Calculated properties

a-InGaZnO₄, O atom (bonded to 1 In, 1 Ga and 2 Zn; 2.85 Å from the defect) at an O vacancy (charge 0; the missing O was bonded to 2 Ga and 1 Zn; nearest metals Ga at 1.4 Å, Ga at 1.5 Å, Zn at 2.8 Å, In at 2.9 Å and In at 3.4 Å) / r²SCAN (remark: not checked against measurements; a learned potential made the glass; includes a lasting rearrangement of the glass; with the core hole its sign may differ) / initial-state ΔBE(O 1s) vs. the O mean in the defect-free film 0.17 eV / O 1s binding energy shift in the initial-state approximation, relative to the same atom without the defect -0.29 eV